DFT results

ωB97M-V//ωB97X-D3(BJ) gives the gas-phase ion-pair formation e⁻ + CrO2H(NMe2) → Cr(O)H(NMe2)⁺ + O⁻ + e⁻ (remark: not checked against measurements; unsure, as CCSD(T) disagrees; the double hybrid and the other functionals disagree; spin-contaminated) a thermochemical threshold energy at 0 K of 11.51 eV. LAK on r²SCAN geometries gives a Ga atom (bonded to 5 O; to 4 O without the defect; 2.98 Å from the defect) at interstitial H (charge -1; as H on metal; nearest metals Ga at 1.6 Å, Zn at 1.8 Å, Ga at 3.0 Å, Ga at 3.1 Å and Ga at 3.2 Å) in amorphous Ga-Zn oxide (Ga:Zn = 2:1) (remark: such values missed their lab check; a learned potential made the glass; usually not the lowest form at this charge; includes a lasting rearrangement of the glass) a quadrupole coupling C_Q of ⁷¹Ga of -16.1 MHz. HISS predicts that Tc_Sn in rutile SnO2 (space group #136) (net magnetization 2 μB (q = +1), 3 μB (q = 0)) has a mass-weighted displacement ΔQ between the charge states (+1/0) of 1.39 amu^½ Å and a largest displacement of an atom between the charge states (+1/0) of 0.11 Å. HSE06 on r²SCAN geometries gives a Zn atom (bonded to 4 O; 3.50 Å from the defect) at an O vacancy (charge +2; the missing O was bonded to 2 In and 2 Zn; nearest metals In at 2.2 Å, Zn at 2.2 Å, In at 2.4 Å, Zn at 2.5 Å and Zn at 3.2 Å) in In-Zn-O in the amorphous phase (In:Zn at. ratio 1:5) (remark: such values missed their lab check; a learned potential made the glass; the structure isn't a minimum in HSE06) a quadrupole coupling C_Q of ⁶⁷Zn of 33.8 MHz. r²SCAN predicts that an extra Sc atom in hydrogenated amorphous silicon carbide (SiC:H) with 42% H (charge +1, mean over cells' lowest sites) (remark: this method missed its lab check; the glass is a bond-switching model) has a distance from Sc to its nearest atom of 1.91 Å. HSE06 ΔSCF on r²SCAN+rVV10 geometries predicts that a Ti atom (in Cl2Ti; bonded to 2 Cl, and to 4 O of the surface) of the adsorbed product of the step TiCl3* → TiCl2* + Cl* (earlier: TiCl4 dissociates at its bond to Cl) on clean wz-ZnO(10-10) surface (adsorbed at a surface density of 0.75 × 10¹⁴ per cm²) (remark: not checked against measurements; the product may have lower forms; less sure, as electrons probably drifted into a level that the hole pulls down; less sure for a transition metal in a compound) has a core-level Ti 2p3/2 binding-energy shift (relative to Ti bonded to 4 Cl in gaseous TiCl4) of -1.94 eV. rev-vdW-DF2 gives the reaction Rh(MeCp)(chd)* → Rh(cyclo[CH2CHCHCHCHCH])(MeCp)* + H* on Rh(211) precovered with 1.7 (MeCp) per nm² (1.78 nm² cell, chd: 1,3-cyclohexadiene) (remark: this method missed its lab check on clean surfaces' barriers; an adsorbed state may be short-lived; the layer has a lower arrangement that the search missed; the barrier may be too high, as the path starts above the reactants' lowest state; the saddle has no imaginary mode on a rigid slab; DFT didn't follow the whole path) an activation barrier from the adsorbed reactant of 1.05 eV. r²SCAN with a full core hole gives a random O atom in amorphous In-Ga-Zn oxide (In:Ga:Zn = 1:2:1) (defect-free) (remark: such values missed their lab check; a learned potential made the glass) an onset of the O K-edge absorption (where the cross-section reaches 0.25 Mb, with 1 eV broadening, calibrated to ZnO's measured peak, mean over the 7 sites where it's bonded to 2 In and 1 Ga) of 531.84 eV, an onset of the O K-edge absorption (where the cross-section reaches 0.25 Mb, with 1 eV broadening, calibrated to ZnO's measured peak, mean over the 6 sites where it's bonded to 2 In, 1 Ga and 1 Zn) of 532.14 eV, an onset of the O K-edge absorption (where the cross-section reaches 0.25 Mb, with 1 eV broadening, calibrated to ZnO's measured peak, mean over the 14 sites where it's bonded to 1 In and 2 Ga) of 532.39 eV, an onset of the O K-edge absorption (where the cross-section reaches 0.25 Mb, with 1 eV broadening, calibrated to ZnO's measured peak, mean over the 4 sites where it's bonded to 1 In, 2 Ga and 1 Zn) of 532.71 eV, an onset of the O K-edge absorption (where the cross-section reaches 0.25 Mb, with 1 eV broadening, calibrated to ZnO's measured peak, mean over the 8 sites where it's bonded to 1 In, 1 Ga and 1 Zn) of 531.87 eV and an onset of the O K-edge absorption (where the cross-section reaches 0.25 Mb, with 1 eV broadening, calibrated to ZnO's measured peak, mean over the 4 sites where it's bonded to 1 In, 1 Ga and 2 Zn) of 532.34 eV. r²SCAN+rVV10 predicts that antipolar orthorhombic (Pbca) ZrO2 with Al on 12.5% of the cation sites and Mo on 6.25% of the cation sites (stress-free, one quasi-random Zr26Al4Mo2O64 cell) has a mean Bader charge of Al of 2.59 e, a mean Bader charge of Zr of 2.69 e, a mean Bader charge of Mo of 2.83 e and a mean Bader charge of O of -1.34 e. PBEsol ΔSCF on r²SCAN+rVV10 geometries predicts that a Cl atom (in BCl2; bonded to B; one of 2 alike) of reacted BCl3 (split into BCl2F (with F from the slab, with no bond to the surface) and Cl (on Si)) on fully F-covered Si(111) (one terminal F per top Si) (adsorbed at a surface density of 0.87 × 10¹⁴ per cm²) (remark: its lab check passed, but had no case like this; an idealized termination; other products may be lower) has a core-level Cl 2p3/2 binding energy (from the vacuum level of the adsorbate-free surface, calibrated to one measured line) of 206.05 eV. r²SCAN+rVV10 predicts that h-BN-like Zn0.67Mg0.33O with 2.08% Ce and 2.08% compensating vacancies on the cation sublattice, constrained to be planar (cell and ions relaxed to zero stress, single Zn30Mg16CeO48 SQS cell) has an effective coordination number of Zn of 4.6, a mean bond length of Zn of 2.035 Å, an effective coordination number of Mg of 4.7, a mean bond length of Mg of 2.028 Å, an effective coordination number of Ce of 3.9 and a mean bond length of Ce of 2.160 Å. HSE06 at r²SCAN's lattice predicts that the Si_Y–O_i pair in cubic Y2O3 (space group #206) (charge state -1, C1 symmetry) has a mean distance from Si to 4 O neighbours (for the defect's Si) of 1.645 Å and a bond length O-Si (the shortest at the defect) of 1.625 Å. PBEsol ΔSCF on r²SCAN+rVV10 geometries gives a C atom (bonded to 3 H and Si; one of 3 alike) of intact adsorbed SiMe3F on Ir(111)-(2×2) with 0.25 ML of O in fcc sites (adsorbed at a surface density of 0.98 × 10¹⁴ per cm²) (remark: its lab check passed, but had no case like this; the hole is probably overscreened in this small cell) a core-level C 1s binding energy (from the Fermi level, calibrated to one measured line) of 283.93 eV. r²SCAN+rVV10 gives a gain peak (mostly the antisymmetric stretch of H bonded to two Si) in the infrared difference spectrum (after less before, reacting groups only, field normal to the surface, 20 cm-1 line width) of the step H* + H* → H2(g) (with both atoms from the first of two neighbouring top atoms that aren't dimerised (SiH-H and SiH-H); each site atom also has an outer H) on H-covered Ge(001)-2×1, with its top layer of Si (lateral cell size 2.6 nm²) (remark: not checked against measurements; the product may have lower forms) an infrared intensity gained (per cell, as that of one line of the same height) of 2.2 km/mol. optB88-vdW//rev-vdW-DF2 predicts that the surface reaction Al(CH3)2Cl(ads) → Al(CH3)2(ads) + Cl(ads) on CoAl(110) (Al/Co termination, Al precoverage 14.3 nm⁻²) (simulation cell of 0.91 nm² in the surface plane) (remark: the same calculation in rev-vdW-DF2 missed its lab check on clean surfaces' barriers; further bonds break past the saddle) has an energy of the transition state relative to the gas-phase reactant of -1.44 eV. r²SCAN gives cleavage on the (11-20) plane of ZrB2 (space group P6/mmm) (AlB2-type structure, cut between atomic planes 1.58 Å apart, with Zr and B outermost on both sides) (remark: not checked against measurements) a relaxed work of separation (both faces together, in the 1×1 cell) of 7.14 J/m², a rigid work of separation (both faces together, unrelaxed) of 7.51 J/m², a peak traction (in rigid separation) of 56.3 GPa, an opening at the peak traction of 0.6 Å and a rigid work of separation per broken bond of 0.91 eV. PBEsol on HSE06 geometries gives Mn_Si in 3C-SiC (space group #216) (3C polytype, charge -1, spin 2, about Cs symmetry, nucleus: C with 3 Si at 1.82 to 1.86 Å and 1 Mn at 2.01 Å, 2.01 Å from the atom with the most spin, mean of 2 alike) an isotropic ¹³C hyperfine coupling a of -7.33 MHz, an axial ¹³C hyperfine coupling b (A∥ = a + 2b) of -0.90 MHz and a net spin on the atom (in its Voronoi cell) of 0.022 electrons. rev-vdW-DF2 gives the band of the Hf-N stretch of N bonded to two C and Hf (mixed with the skeletal bend at N bonded to two C and Hf; one mode per cell) at the reacting site after the step N-Hf(NH2)(NMe2)2* + NH3 → N-Hf(NH2)2(NMe2)* + HNMe2 (earlier: Hf(NMe2)4 binds at N-H and loses NMe2 as HNMe2, then NH3 replaces the grafted group's NMe2 with NH2, releasing HNMe2) on β-Si3N4(0001) with 6.0 NH2 and 6.0 NH per nm² (1.5 nm² cell) (remark: not checked against measurements; the product may have lower forms; less sure, as it couples to atoms that were held) an infrared intensity (per cell, field normal to the surface) of 0.2 km/mol. r²SCAN+rVV10 gives the reaction O-GaMe2* + tBuOH → O-GaMe(OtBu)* + CH4 (co-reactant's ligand exchange; following O-H* + GaMe3 → O-GaMe2* + CH4; the grafted Ga is bonded to one O and one OH of the surface) on α-cristobalite SiO2(101) with 4.9 single silanols per nm² (1.63 nm² cell) a lower bound on the transition state's imaginary frequency of 1150 cm-1. HSE06 predicts that a vacancy of B in h-BN (space group P63/mmc) (net spin 2 μB at charge -1 and 1 μB at charge -2) has a transition level above valence band (-1/-2) of 3.88 eV and a transition level below conduction band (-1/-2) of 1.67 eV. r²SCAN+rVV10 predicts that the etch step (*N)(*O)2SiF + H2O(g) → (*N)(*O)SiF(OH) + *OH (H2O breaking the Si-O back bond) on amorphous Si2N2O with surface concentrations [NH2] = 1.7 nm⁻², [OH] = 3.4 nm⁻² and [NH] = 3.4 nm⁻² (at the Si initially bonded to F (1.59 Å), O (1.62 Å), O (1.62 Å) and N (1.70 Å), breaking its 1.62 Å bond, 1.18 nm² cell) (remark: one patch of a glass that a learned potential made; one site of one small amorphous model; the surface is metastable, as it has a lower form) has a zero-point correction to the activation barrier (from the adsorbed state) of -0.11 eV, a zero-point correction to the transition-state energy (relative to the separated reactants) of 0.00 eV and a zero-point correction to the adsorption energy before reaction of 0.11 eV. DD-r²SCAN predicts that Mg_Al in theta-Al2O3 (Al site surrounded by 6 O atoms averaging 1.93 Å away, m_tot(q = 0) = 1 μB, m_tot(q = -1) = 0 μB) has a mass-weighted displacement ΔQ between the charge states (0/-1) of 1.71 amu^½ Å and a largest displacement of an atom between the charge states (0/-1) of 0.19 Å. r²SCAN on HSE06 geometries predicts that the Li_Ga–S_N pair in hexagonal GaN (charge +1, spin 1, about Cs symmetry, nucleus: Ga with 3 N at 1.91 to 1.93 Å and 1 S at 2.29 Å, 4.87 Å from the atom with the most spin) has a quadrupole coupling eQVzz/h of ⁶⁹Ga of 34.8 MHz and a net spin on the atom (in its Voronoi cell) of 0.004 electrons. LAK on r²SCAN geometries predicts that an O atom (bonded to 1 In and 2 Ga at 1.81 to 2.20 Å) (the lower in coupling of 2 such) in In-Ga-O in the amorphous phase (In:Ga at. ratio 1:2) (quenched structure 6, no defects) (remark: such values missed their lab check; a learned potential made the glass) has a quadrupole coupling C_Q of ¹⁷O of 4.78 MHz.